Computed values

Calculations on cyclo[C(CH(CH2)2)CCHC(CH3)(O)CCH]_ad + O_ad → cyclo[C(CH(CH)(CH2))CCHC(CH3)(O)CCH]_ad + OH_ad on the (10-15) surface of Ru with r²SCAN+rVV10//rev-vdW-DF2 (remark: the same calculation in rev-vdW-DF2 missed its lab check) yield an activation barrier from the separately adsorbed reactants of 1.72 eV.